DFT results

Rb$_{4}$SeTe [R-3m] | TM | CBM effective mass: 0.31 mₑ
CsNaSe [P4/nmm], point defect Hg$_\text{Na}$, 1/8 substitution | PBEsol | theoretical largest E$_{g}$ near the Fermi energy: 1.123 eV | theoretical energy separation between the highest filled and lowest empty states: 0.000 eV
VAgGa [P4/nmm], point defect Cr$_\text{V}$, 1/8 substitution | HSE06 | substitution energy: 1.34 eV
Ge4Si9C [Cm], neutral Si vacancy (site 9 of 9), 28-atom cell | PBEsol | electronic density of states near the Fermi level (within about 0.4 eV): 0.188 states/eV per atom
Sc$_{4}$Ru$_{3}$Ga [R-3m], (10-10) slab, 5.2-Å-thick slab | HSE06 (remark: doubtful: it includes the strain energy of another functional's geometry) | γ$_{surf}$: 2.05 J/m^2
In$_{6}$Se$_{5}$S [P3m1], point defect Zn$_\text{In}$ (site 2 of 6), 1/18 substitution | LDA (remark: doubtful: it includes the strain energy of another functional's geometry) | substitution energy: 0.68 eV
CuGeO3 [C2/m], sheet, 1 layer | rVV10 (remark: not the ground state) | electron affinity χ: 6.23 eV
Ta$_{3}$V$_{7}$Ge$_{6}$ [P-62m], point defect C$_\text{Ge}$ (next to 2 Ge, 2 Ta and 7 V), 1/12 substitution | vdW-DF2 | electronic density of states near the Fermi level (within about 0.4 eV): 0.696 states/eV per atom
Ru4Ir4Co, (100) film, about 8 Å thick (on the ordered crystal's own axes), with Cu for the outermost Ir | r2SCAN | net magnetization: 0.38 μB per atom
Sr2AcYO4I2 [Amm2, No. 38] | MACE-MPA-0+D3(BJ) (machine-learned potential) | ΔH$_{f}$: -3.00 eV per atom
wolframite-type NiMoO$_{4}$ [P2/c], point defect Pd$_\text{Mo}$, 1/4 substitution | PBEsol+DMFT | largest long-lived d-shell local moment in the paramagnetic state: 1.594 Bohr magnetons | largest unscreened (instantaneous) d-shell local moment: 1.741 Bohr magnetons
Mg$_{3}$CrPt$_{12}$ [P4/mmm], point defect Pd$_\text{Pt}$ (site 3 of 5), 1/24 substitution | r2SCAN (remark: doubtful) | substitution energy: 0.18 eV
RuPt$_{12}$Pd$_{3}$ [P4/mmm] | HSE12 | electronic density of states near the Fermi level (within about 0.4 eV): 0.934 states/eV per atom
TiMnO$_{4}$ [P2/c], (001) slab, 7.3-Å-thick slab | LDA (remark: not the ground state) | ionization potential (IP): 6.38 eV
Sr$_{3}$BeN$_{2}$O [P4/mmm], (110) slab, 7.9-Å-thick slab | r2SCAN | electron affinity χ: 1.66 eV
CaHgSn [P6$_{3}$mc] | r2SCAN | ΔH$_{f}$: -0.60 eV per atom